HSE06 run on Ca2CuGa3Al4 (C222) finished: electronic density of states near the Fermi level (within about 0.4 eV) = 0.220 states/eV per atom
PET-OMat-S (machine-learned potential) run on Ag4HfW4Zr3 (#107) finished: bulk modulus B0 = 137 GPa
LDA run on Bi2Te3-type diindium tritelluride, freestanding sheet, 2-layer finished: electronic density of states near the Fermi level (within about 0.2 eV) = 0.445 states/eV per atom
PBEsol run on Ge3NbSiTi (#5), (100) face, 8.6 Å slab finished: γ_surf = 1.74 J/m2
PBEsol+D3(BJ) run on AlAs4In5Sb2 (#1), neutral Cu_i defect, 24-atom supercell, referenced to the pure elements (remark: doubtful: it includes the strain energy of another functional's geometry) finished: E_f = 1.19 eV
SG4 run on Al4Ca5 (#12), Sn_Al defect (next to 1 Al), substitution level 1/16 finished: electronic density of states near the Fermi level (within about 0.4 eV) = 0.718 states/eV per atom
PBEsol run on VMo2 (Cmcm) finished: bulk modulus B0 = 255 GPa
r2SCAN run on Pd8Ti (#139), (001) face, 5.8 Å slab finished: electronic density of states near the Fermi level (within about 0.2 eV) = 0.807 states/eV per atom
HSE06 run on Ag2In5Sn (#8) (remark: doubtful: it includes the strain energy of another functional's geometry) finished: formation energy = 0.05 eV atom⁻¹
r2SCAN run on CoPtNi2Ge2 (P4mm) finished: electronic density of states near the Fermi level (within about 0.4 eV) = 0.801 states/eV per atom
HSEsol run on FeMn5Ni6 (#12) finished: total magnetic moment per atom = 2.16 Bohr magnetons per atom
PBEsol run on CoHfNiSi3 (#160), Pt_Ni defect, substitution level 1/4 (remark: doubtful: the average over energy may be far from the value at the Fermi level itself, and can even change the other way) finished: electronic density of states near the Fermi level (within about 0.4 eV) = 0.405 states/eV per atom